{"compound": "Rb2K2Ag2AsP", "space_group": "No. 1", "method": "MACE-MPA-0 (machine-learned potential)", "mean atomic volume [Å^3/atom]": 31.1}